Computed values

formula  space group  case  theory  remark  E_f [eV/atom]  experimental value
Al3GaMg2O8  R-3m  -  LDA  doubtful: it includes the strain energy of another functional's geometry  -3.13  -
CdMgTe3Zn  Imm2  -  r2SCAN+D3(BJ)+SOC  doubtful: it includes the strain energy of another functional's geometry  -0.67  -
ZnSiO3  R3m  -  MACE-MPA-0+D3(BJ) (machine-learned potential)  -  -2.15  ZnSiO3 (phase not stated): formation enthalpy = -294.6 kcal/mol, or -2.555 eV/atom (298 K)
HfS6VZr  Cm  freestanding sheet, 1-layer-thick film  r2SCAN+D3(BJ)-ATM  doubtful: it includes the strain energy of another functional's geometry  -1.50  -
Sr5Sb4O15  P-3m1  -  MACE-MPA-0 (machine-learned potential)  -  -2.25  -
Sr2AgZn  Amm2  -  MS0  doubtful: it includes the strain energy of another functional's geometry  -0.25  -
Ag2Al4Ni  I4mm  -  PET-OMat-S (machine-learned potential)  -  -0.18  -
Ir21Al2Cd  Immm  -  PET-MAD-S 1.6 (machine-learned potential)  -  -0.10  -
BiSbSnTe4  P2/m  freestanding sheet, 1-layer-thick film  HSE06  doubtful: it includes the strain energy of another functional's geometry  -0.21  -
B4BiK2O12P  P-1  -  r2SCAN  -  -2.14  -
Ba3O6Ti2  I4/mmm  -  HSE06  doubtful: it includes the strain energy of another functional's geometry  -2.91  -
MoSi4Ti3  Cmc21  -  PBEsol  -  -0.72  -
F7RbTl2  Cmmm  -  PBEsol  -  -2.06  -
MgCdSeTe  Cc  -  r2SCAN+D3(BJ)-ATM  -  -0.94  -
CaGe2O9Sn2  C2  -  PBEsol  -  -1.86  -
Al4As3GaP2  Cm  -  r2SCAN+D3(BJ)  doubtful: it includes the strain energy of another functional's geometry  -0.61  -